Calculated properties

crystal & space group & theory & density of states within about 0.2 eV of the Fermi level [states/eV per atom] \\
\hline
lithium copper hydride LiCuH₂ & #123 & DFT (PBEsol) & 0.068 \\